Calculated properties

Crystal	System	Theory	Remark	Result
regular Si-N bond near the interface of Si3N4 on the polar faces of GaN	1.1 Å into the amorphous Si3N4 from interface 2, the N face, (000-1), of GaN against Si3N4, total charge 0, reaction: Si-N + H2 → Si-H + H-N	HISS + transition-state theory with a kT/h prefactor	one path at one site in one model; the bonds that change differ from those named; not checked against measurements	log10(k_forward [s⁻¹]), ZPE included, at 125 °C -17.5; log10(k_forward [s⁻¹]), ZPE included, at 400 °C -4.9; base-10 logarithm of the reverse rate constant (s⁻¹) including zero-point energy at 125 °C -17.4; base-10 logarithm of the reverse rate constant (s⁻¹) including zero-point energy at 400 °C -4.8
regular Si-Si bond near the SiO₂/Si₀.₇₅Ge₀.₂₅(001) interface with Si₀.₇₅Ge₀.₂₅ strained to Si	1.6 Å into the Si0.75Ge0.25 from interface 1, total charge 0, reaction: Si-Si + HF → Si-F + H-Si	r2SCAN + transition-state theory with a kT/h prefactor	one path at one site in one model; not checked against measurements	log10(k_forward [s⁻¹]), ZPE included, at 125 °C -10.0; log10(k_forward [s⁻¹]), ZPE included, at 400 °C -0.4
intact Ga–O bond near the amorphous Al₂O₃/amorphous In₃GaZn₂O₈ interface	0.4 Å into the amorphous Al2O3 from interface 1, total charge 0, reaction: Ga-O + HF → Ga-F + H-O	HISS + transition-state theory with a kT/h prefactor	one path at one site in one model; an end point may not be fully relaxed; not checked against measurements	log10(k_forward [s⁻¹]), ZPE included, at 125 °C 10.7; log10(k_forward [s⁻¹]), ZPE included, at 400 °C 11.8; base-10 logarithm of the reverse rate constant (s⁻¹) including zero-point energy at 125 °C 10.9; base-10 logarithm of the reverse rate constant (s⁻¹) including zero-point energy at 400 °C 12.0
threefold-coordinated Ge atom with one dangling bond and three O neighbours, near the interface between GeO₂ and Ge(111)	5.9 Å into the amorphous GeO2 from interface 2, total charge 0, reaction: Ge• + H2 → Ge-H + H	HSE06 + transition-state theory with a kT/h prefactor	one path at one site in one model; not checked against measurements	log10(k_forward [s⁻¹]), ZPE included, at 125 °C 0.1; log10(k_forward [s⁻¹]), ZPE included, at 400 °C 5.5
trivalent silicon center bonded to two Si and one O near the interface of (001) silicon with a SiO₂ interlayer capped by HfO₂ (model 2)	0.5 Å into the Si from interface 1, the upper (001) face of Si against SiO2, total charge 0, reaction: Si• + H2 → Si-H + H	RPBE + transition-state theory with a kT/h prefactor	one path at one site in one model; the released atom ends up bonded, not free; the same calculation in HSE06 missed its lab check	log10(k_forward [s⁻¹]), ZPE included, at 125 °C 3.6; log10(k_forward [s⁻¹]), ZPE included, at 400 °C 7.6; base-10 logarithm of the reverse rate constant (s⁻¹) including zero-point energy at 125 °C -4.1; base-10 logarithm of the reverse rate constant (s⁻¹) including zero-point energy at 400 °C 3.1
Ga dangling bond (back-bonds to two As and one O) near Al₂O₃ on In₀.₅Ga₀.₅As(001) with a cation-terminated surface	0.5 Å into the In0.5Ga0.5As from interface 2, the lower cation-terminated (001) face of In0.5Ga0.5As against Al2O3, total charge 0, reaction: Ga-H + H2O → Ga-OH + H2	HISS + transition-state theory with a kT/h prefactor	one path at one site in one model; an end point may not be fully relaxed; more than one step, with one saddle converged; not checked against measurements	log10(k_forward [s⁻¹]), ZPE included, at 125 °C 2.1; log10(k_forward [s⁻¹]), ZPE included, at 400 °C 6.8
Si dangling-bond defect of the N_2O≡Si type near the interface of Si₂N₂O on Si(001)	3.5 Å into the amorphous Si2N2O from interface 1, total charge 0, reaction: Si-H + H2O → Si-OH + H2	r2SCAN+rVV10 + transition-state theory with a kT/h prefactor	one path at one site in one model; not checked against measurements	log10(k_forward [s⁻¹]), ZPE included, at 125 °C -5.7; log10(k_forward [s⁻¹]), ZPE included, at 400 °C 2.1; base-10 logarithm of the reverse rate constant (s⁻¹) including zero-point energy at 125 °C -8.6; base-10 logarithm of the reverse rate constant (s⁻¹) including zero-point energy at 400 °C 0.4
oxygen vacancy near the a-SiO₂/a-InGaZnO₄ interface (model 2)	3.4 Å into the amorphous InGaZnO4 from interface 2, total charge 0, reaction: the O vacancy + H2 → 2 H on its cations	RPBE + transition-state theory with a kT/h prefactor	one path at one site in one model; not checked against measurements	log10(k_forward [s⁻¹]), ZPE included, at 125 °C 3.2; log10(k_forward [s⁻¹]), ZPE included, at 400 °C 7.4; base-10 logarithm of the reverse rate constant (s⁻¹) including zero-point energy at 125 °C 5.0; base-10 logarithm of the reverse rate constant (s⁻¹) including zero-point energy at 400 °C 8.5
regular Si-Si bond near the nitrided SiO₂/Si(001) interface	1.2 Å into the Si from interface 1, total charge 0, reaction: Si-Si + H2O → Si-OH + H-Si	HISS + transition-state theory with a kT/h prefactor	one path at one site in one model; not checked against measurements	log10(k_forward [s⁻¹]), ZPE included, at 125 °C -14.2; log10(k_forward [s⁻¹]), ZPE included, at 400 °C -2.9; base-10 logarithm of the reverse rate constant (s⁻¹) including zero-point energy at 125 °C -7.3; base-10 logarithm of the reverse rate constant (s⁻¹) including zero-point energy at 400 °C 1.2
an O vacancy near the interface of nitrided SiO2 on the polar faces of 4H-SiC	0.4 Å into the amorphous SiO2 from interface 1, the Si face, (0001), of 4H-SiC against nitrided SiO2, total charge 0, reaction: Si-Si + H2O → Si-OH + H-Si	RPBE + transition-state theory with a kT/h prefactor	one path at one site in one model; may include a change elsewhere in the stack; an end point may not be fully relaxed; not checked against measurements	log10(k_forward [s⁻¹]), ZPE included, at 125 °C -0.1; log10(k_forward [s⁻¹]), ZPE included, at 400 °C 5.4; base-10 logarithm of the reverse rate constant (s⁻¹) including zero-point energy at 125 °C -7.6; base-10 logarithm of the reverse rate constant (s⁻¹) including zero-point energy at 400 °C 1.0
regular Si-Si bond near the Si₄O₅N₂/Si(001) interface	0.1 Å into the amorphous Si4O5N2 from interface 2, total charge 0, reaction: among the atoms of Si-Si + H2O, a step that breaks Si-Si and O-H and forms Si-H, Si-O and Si-H	HSE06 + transition-state theory with a kT/h prefactor	one path at one site in one model; a more direct path may be much lower; not checked against measurements	log10(k_forward [s⁻¹]), ZPE included, at 125 °C -12.1; log10(k_forward [s⁻¹]), ZPE included, at 400 °C -1.7; base-10 logarithm of the reverse rate constant (s⁻¹) including zero-point energy at 125 °C 6.2; base-10 logarithm of the reverse rate constant (s⁻¹) including zero-point energy at 400 °C 9.1
a regular Al-O bond near the interface of amorphous HfO2 on amorphous Al2O3	1.3 Å into the amorphous Al2O3 from interface 1, total charge 0, reaction: Al-O + H2 → Al-H + H-O	HISS + transition-state theory with a kT/h prefactor	one path at one site in one model; the bonds that change differ from those named; not checked against measurements	log10(k_forward [s⁻¹]), ZPE included, at 125 °C -4.3; log10(k_forward [s⁻¹]), ZPE included, at 400 °C 2.9; base-10 logarithm of the reverse rate constant (s⁻¹) including zero-point energy at 125 °C 6.1; base-10 logarithm of the reverse rate constant (s⁻¹) including zero-point energy at 400 °C 9.1
oxygen vacancy (V_O) close to the interface between amorphous HfO₂ and amorphous In₃GaZn₂O₈	6.3 Å into the amorphous In3GaZn2O8 from interface 2, total charge 0, reaction: the O vacancy + H2 → 2 H on its cations	HISS + transition-state theory with a kT/h prefactor	one path at one site in one model; may include a change elsewhere in the stack; not checked against measurements	log10(k_forward [s⁻¹]), ZPE included, at 125 °C 4.2; log10(k_forward [s⁻¹]), ZPE included, at 400 °C 8.0; base-10 logarithm of the reverse rate constant (s⁻¹) including zero-point energy at 125 °C -2.7; base-10 logarithm of the reverse rate constant (s⁻¹) including zero-point energy at 400 °C 3.9
regular Al-O bond near the interface of amorphous Al₂O₃ on bixbyite In₂O₃(001)	2.0 Å into the amorphous Al2O3 from interface 2, total charge 0, reaction: Al-O + H2 → Al-H + H-O	RPBE + transition-state theory with a kT/h prefactor	one path at one site in one model; may include a change elsewhere in the stack; an end point may not be fully relaxed; the path dips below its start; not checked against measurements	log10(k_forward [s⁻¹]), ZPE included, at 125 °C 11.0; log10(k_forward [s⁻¹]), ZPE included, at 400 °C 12.0
a Si dangling bond (backed by two Si and one Ge) near the interface of SiO2 on Si0.5Ge0.5(001) strained to Si	0.8 Å into the Si0.5Ge0.5 from interface 2, total charge 0, reaction: Si• + H2 → Si-H + H	r2SCAN+rVV10 + transition-state theory with a kT/h prefactor	one path at one site in one model; the released atom ends up bonded, not free; the same calculation in HSE06 missed its lab check	log10(k_forward [s⁻¹]), ZPE included, at 125 °C 1.3; log10(k_forward [s⁻¹]), ZPE included, at 400 °C 6.3
Si dangling bond with mixed Ge/O/Si backbonding near the interface of a HfO₂/SiO₂ stack on Si₀.₇₅Ge₀.₂₅(001) pseudomorphic to Si	0.6 Å into the Si0.75Ge0.25 from interface 1, the upper (001) face of Si0.75Ge0.25 against SiO2, total charge 0, reaction: Si-H + HCl → Si-Cl + H2	r2SCAN+rVV10 + transition-state theory with a kT/h prefactor	one path at one site in one model; an end point may not be fully relaxed; not checked against measurements	log10(k_forward [s⁻¹]), ZPE included, at 125 °C -20.1; log10(k_forward [s⁻¹]), ZPE included, at 400 °C -6.4; base-10 logarithm of the reverse rate constant (s⁻¹) including zero-point energy at 125 °C -15.4; base-10 logarithm of the reverse rate constant (s⁻¹) including zero-point energy at 400 °C -3.6
oxygen vacancy (V_O) close to the interface between amorphous HfO₂ and amorphous InGaZn₄O₇	6.7 Å into the amorphous InGaZn4O7 from interface 1, total charge +1, reaction: H in the O vacancy → the vacancy + H on a nearby anion	HSE06 + transition-state theory with a kT/h prefactor	one path at one site in one model; not checked against measurements	log10(k_forward [s⁻¹]), ZPE included, at 125 °C 0.9; log10(k_forward [s⁻¹]), ZPE included, at 400 °C 6.0
regular B-N bond near the interface of h-BN on monolayer WSe2	1.9 Å into the h-BN from interface 1, total charge 0, reaction: among the atoms of B-N + H2, a step that breaks H-H and forms B-H and N-H	HISS + transition-state theory with a kT/h prefactor	one path at one site in one model; a more direct path may be much lower; may include a change elsewhere in the stack; not checked against measurements	log10(k_forward [s⁻¹]), ZPE included, at 125 °C -10.8; log10(k_forward [s⁻¹]), ZPE included, at 400 °C -0.9; base-10 logarithm of the reverse rate constant (s⁻¹) including zero-point energy at 125 °C 7.8; base-10 logarithm of the reverse rate constant (s⁻¹) including zero-point energy at 400 °C 10.1
an O vacancy near the interface of amorphous Al2O3 on amorphous InGaZn4O7	6.4 Å into the amorphous InGaZn4O7 from interface 1, total charge +2, reaction: H in the O vacancy + H on a nearby anion → the vacancy + H2	HISS + transition-state theory with a kT/h prefactor	one path at one site in one model; not checked against measurements	log10(k_forward [s⁻¹]), ZPE included, at 125 °C -2.5; log10(k_forward [s⁻¹]), ZPE included, at 400 °C 4.1
three-Ga-backed N dangling-bond trap near SiO₂ on polar-face GaN	0.8 Å into the GaN from interface 2, the N face, (000-1), of GaN against SiO2, total charge 0, reaction: N• + H2 → N-H + H	RPBE + transition-state theory with a kT/h prefactor	one path at one site in one model; a higher saddle may be missing; not checked against measurements	log10(k_forward [s⁻¹]), ZPE included, at 125 °C 0.9; log10(k_forward [s⁻¹]), ZPE included, at 400 °C 6.0; base-10 logarithm of the reverse rate constant (s⁻¹) including zero-point energy at 125 °C -1.1; base-10 logarithm of the reverse rate constant (s⁻¹) including zero-point energy at 400 °C 4.9
near-interface Ga dangling bond with three N back-bonds at Si₃N₄ on both polar faces of Al₀.₂₅Ga₀.₇₅N	0.6 Å into the Al0.25Ga0.75N from interface 1, the metal face, (0001), of Al0.25Ga0.75N against Si3N4, total charge 0, reaction: among the atoms of Ga• + HF, a step that breaks Al-H and N-H and forms H-H	RPBE + transition-state theory with a kT/h prefactor	one path at one site in one model; a more direct path may be much lower; a carrier stays in the bands, so the reacting atoms have another charge; not checked against measurements	log10(k_forward [s⁻¹]), ZPE included, at 125 °C 3.8; log10(k_forward [s⁻¹]), ZPE included, at 400 °C 7.7
oxygen vacancy (V_O) close to the interface between amorphous Al₂O₃ and amorphous InGaZnO₄	5.1 Å into the amorphous Al2O3 from interface 2, total charge +1, reaction: H in the O vacancy → the vacancy + H on a nearby anion	HISS + transition-state theory with a kT/h prefactor	one path at one site in one model; not checked against measurements	log10(k_forward [s⁻¹]), ZPE included, at 125 °C -13.7; log10(k_forward [s⁻¹]), ZPE included, at 400 °C -2.6; base-10 logarithm of the reverse rate constant (s⁻¹) including zero-point energy at 125 °C 8.3; base-10 logarithm of the reverse rate constant (s⁻¹) including zero-point energy at 400 °C 10.4
regular network O atom close to the interface of amorphous HfO₂ on amorphous InGaZnO₄	1.8 Å into the amorphous HfO2 from interface 2, total charge +1, reaction: O-H → H on another O, sought towards the channel's middle	r2SCAN + transition-state theory with a kT/h prefactor	one path at one site in one model; not checked against measurements	log10(k_forward [s⁻¹]), ZPE included, at 125 °C 3.8; log10(k_forward [s⁻¹]), ZPE included, at 400 °C 7.7
regular Si-O bond near the interface of orthorhombic Hf0.5Zr0.5O2(100) on amorphous SiO2	0.6 Å into the amorphous SiO2 from interface 1, total charge 0, reaction: Si-O + H2 → Si-H + H-O	r2SCAN + transition-state theory with a kT/h prefactor	one path at one site in one model; may include a change elsewhere in the stack; not checked against measurements	log10(k_forward [s⁻¹]), ZPE included, at 125 °C -23.7; log10(k_forward [s⁻¹]), ZPE included, at 400 °C -8.5; base-10 logarithm of the reverse rate constant (s⁻¹) including zero-point energy at 125 °C 6.7; base-10 logarithm of the reverse rate constant (s⁻¹) including zero-point energy at 400 °C 9.4
oxygen vacancy (V_O) in the vicinity of the HfO₂/Si(001) interface	0.3 Å into the amorphous HfO2 from interface 1, the upper (001) face of Si against HfO2, total charge +1, reaction: H in the O vacancy → the vacancy + H on a nearby anion	HISS + transition-state theory with a kT/h prefactor	one path at one site in one model; not checked against measurements	log10(k_forward [s⁻¹]), ZPE included, at 125 °C -15.1; log10(k_forward [s⁻¹]), ZPE included, at 400 °C -3.4; base-10 logarithm of the reverse rate constant (s⁻¹) including zero-point energy at 125 °C -15.1; base-10 logarithm of the reverse rate constant (s⁻¹) including zero-point energy at 400 °C -3.4
threefold-coordinated Si atom bonded to two Si and one O, close to the Al₂O₃/Si(001) interface	0.6 Å into the Si from interface 1, the upper (001) face of Si against Al2O3, total charge 0, reaction: Si-H → H in one of that atom's back bonds	RPBE + transition-state theory with a kT/h prefactor	one path at one site in one model; the same calculation in HSE06 missed its lab check	log10(k_forward [s⁻¹]), ZPE included, at 125 °C -10.1; log10(k_forward [s⁻¹]), ZPE included, at 400 °C -0.5